When lithium lead magnesium oxide (Li2PbMgO4) (I-4m2, #119) is calculated with r²SCAN, the atomic volume is 10.4 Å³ per atom.